First-principles data

PBEsol on r2SCAN+rVV10 geometries gives a free-standing (211) film of 5 cation layers cut from antipolar orthorhombic (Pbca) ZrO2 (indexed on a 10.1 × 5.3 × 5.1 Å cell, at +3% biaxial strain, bare) (remark: not checked against measurements) an E_surf (mean of both faces, relative to the equally strained crystal) of 1.20 J m-2, an energy above the unstrained bulk P21/c phase of 476.7 meV per cation, an energy of the corresponding bulk at the same strain with respect to unstrained monoclinic (P21/c) bulk of 115.9 meV per cation and a size of the vacuum-level shift from one face to the other of 0.00 eV.
one-shot HSE06 on r2SCAN+rVV10 orbitals and geometries predicts that an antipolar o-HfO2 (100) film (Pbca, freestanding, 2 cation layers thick) (indices in the a, b, c = 10.0, 5.2, 5.0 Å setting, adsorbate-free) (remark: not checked against measurements) has an E_surf (mean of both faces) of 1.78 J m-2, a relative energy ΔE referenced to monoclinic P21/c bulk of 1521.6 meV per cation and a relative energy of the parent bulk polymorph, referenced to bulk monoclinic P21/c of 56.9 meV per cation.
one-shot HSE06 on r2SCAN+rVV10 orbitals and geometries gives a freestanding Hf0.5Zr0.5O2 membrane with (010) faces and 3 cation layers, derived from the polar oIII polymorph (Pca2_1) (clean slab, c as the polar axis, Hf layers alternating with Zr layers) (remark: not checked against measurements; it may have no barrier to the lower form; only metastable) an E_surf (mean of both faces) of 2.15 J m-2 and a relative energy ΔE referenced to monoclinic P21/c bulk of 1254.9 meV per cation.